formula & system & theory & remark & result \\
\hline
amorphous-phase InGaZnO$_{4}$ & O atom (bonded to 2 In, 1 Ga and 1 Zn; 3.74 Å from the defect) at an O vacancy (charge +2; the missing O was bonded to 1 In, 1 Ga and 2 Zn; nearest metals Ga at 2.0 Å, Zn at 2.1 Å, Zn at 2.2 Å, In at 2.4 Å and Ga at 3.5 Å) & LAK on r2SCAN geometries & such values missed their lab check; a learned potential made the glass & C_Q (e²qQ/h) of ¹⁷O 2.22 MHz \\
amorphous In-Ga-Zn oxide (In:Ga:Zn = 3:1:2) & O atom (bonded to 1 In, 1 Ga and 1 Zn; 2.89 Å from the defect) at an O vacancy holding one H (charge +1; as H on metal; the missing O was bonded to 4 In; nearest metals In at 2.0 Å, In at 2.3 Å, In at 2.4 Å, In at 2.4 Å and In at 3.4 Å) & DFT (r2SCAN) & such values missed their lab check; a learned potential made the glass; the structure isn't a minimum in HSE06; includes a lasting rearrangement of the glass; the sign means little, as η is near 1 & C_Q (e²qQ/h) of ¹⁷O 2.63 MHz; asymmetry parameter of the nuclear quadrupole interaction 0.95 \\
amorphous InGaZnO_x (In/Ga/Zn molar ratio 2/1/1) & O atom (bonded to 1 Ga and 2 Zn; 3.38 Å from the defect) at an O vacancy holding two H (charge 0; as two H on metals; the missing O was bonded to 2 Ga and 1 Zn; nearest metals Ga at 1.9 Å, Zn at 1.9 Å, Ga at 2.2 Å, Ga at 2.8 Å and In at 3.6 Å) & HSE06 on r2SCAN geometries & such values missed their lab check; a learned potential made the glass; includes a lasting rearrangement of the glass & C_Q (e²qQ/h) of ¹⁷O 5.01 MHz \\
amorphous InGaZnO_x (In/Ga/Zn molar ratio 1/3/2) & O atom (bonded to 3 In and 1 Ga; 3.72 Å from the defect) at an O vacancy holding two H (charge +2; as one H on metal and a hydroxyl; the missing O was bonded to 2 Ga and 1 Zn; nearest metals Ga at 1.7 Å, Zn at 1.9 Å, Ga at 2.5 Å, Ga at 3.1 Å and In at 3.5 Å) & HSE06 on r2SCAN geometries & such values missed their lab check; a learned potential made the glass; the sign means little, as η is near 1 & C_Q (e²qQ/h) of ¹⁷O 2.68 MHz \\
amorphous In-Ga-Zn oxide (In:Ga:Zn = 2:3:1) & O atom (bonded to 2 In and 1 Zn; 2.83 Å from the defect) at interstitial H (charge -1; as H on metal; nearest metals In at 1.8 Å, In at 2.1 Å, Ga at 2.9 Å, In at 3.0 Å and Ga at 3.4 Å) & LAK on r2SCAN geometries & such values missed their lab check; a learned potential made the glass; usually not the lowest form at this charge & C_Q (e²qQ/h) of ¹⁷O 4.75 MHz \\
amorphous In-Ga-Zn oxide (In:Ga:Zn = 4:2:3) & O atom (bonded to 1 In, 2 Ga and 1 Zn at 1.86 to 2.25 Å), defect-free, quenched sample 6 & HSE06 on r2SCAN geometries & such values missed their lab check; a learned potential made the glass & C_Q (e²qQ/h) of ¹⁷O -2.40 MHz \\
amorphous indium gallium oxide with an atomic In:Ga ratio of 1:1 & O atom (neighbours In at 2.11 Å (which has 5 O), In at 2.14 Å (6 O), In at 2.19 Å (5 O), In at 2.55 Å (5 O); 3.18 Å from the defect) at an O vacancy holding one H (charge +1; as H on metal; the missing O was bonded to 3 In; nearest metals In at 2.0 Å, In at 2.2 Å, In at 2.5 Å, Ga at 3.4 Å and In at 3.4 Å) & DFT (r2SCAN) & such values missed their lab check; a learned potential made the glass; the sign means little, as η is near 1 & C_Q (e²qQ/h) of ¹⁷O -2.76 MHz; asymmetry parameter of the nuclear quadrupole interaction 0.85 \\
amorphous InGaZnO_x (In/Ga/Zn molar ratio 1/3/6) & O atom (bonded to 1 In, 1 Ga and 2 Zn; 3.09 Å from the defect) at an O vacancy (charge +2; the missing O was bonded to 1 In and 2 Zn; nearest metals In at 2.3 Å, Zn at 2.6 Å, Zn at 2.9 Å, Zn at 2.9 Å and Zn at 3.1 Å) & DFT (r2SCAN) & such values missed their lab check; a learned potential made the glass & C_Q (e²qQ/h) of ¹⁷O -3.17 MHz; asymmetry parameter of the nuclear quadrupole interaction 0.59 \\